1. Pt3In2Bi (P6/mmm): r²SCAN+rVV10 V/N 21.1 Å³/atom